Calculated properties

CuYS2 (#62), Y on the Cu site (Y_{Cu}) by r2SCAN with HSE06 band edges -> transition level above valence band (0/-1) 2.54 eV, transition level below conduction band (0/-1) 0.13 eV